Simulation summary

TiCoNi6 (P4/mmm), Fe replacing Ni (FeNi) (site 1 of 2), 1 in 24 by r²SCAN+rVV10 => DOS within ~0.4 eV of EF 0.780 states/eV per atom, spin polarisation near the Fermi level -66.62 %, cell spin magnetic moment 18.8 Bohr magnetons, largest local magnetic moment (spin contribution) 2.770 Bohr magnetons
Pd3Ni5 (R-3m) by r²SCAN => DOS within ~0.4 eV of EF 0.903 states/eV per atom, spin polarisation near the Fermi level -63.83 %, largest local magnetic moment (spin contribution) 0.945 Bohr magnetons